DFT results

ZnZrO3 (C2/m, no. 12) by r2SCAN+D3(BJ) => me* 0.48 m₀
Li4AlGa3O8 (P1, no. 1) by DFT (r2SCAN) => me* 0.44 m₀
H16As3PF4 (Cm, no. 8) by DFT (LDA) => me* 0.60 m₀
Zr4Co4Bi3Sb (P-43m) by DFT (PBEsol) => me* 1.64 m₀
TaSbNbVO10 (Pm, no. 6) by DFT (PBEsol) => me* 1.49 m₀
AlNbAs2Br2 (Pm) by WC (remark: doubtful: the gap is so narrow that the bands may be inverted) => me* 0.49 m₀
Na4Mg4Sb3P (Cm, no. 8) by AM05 => me* 0.11 m₀
Sn2Ge6TeSSe6 (Cm, no. 8) by DFT (r2SCAN) => me* 0.27 m₀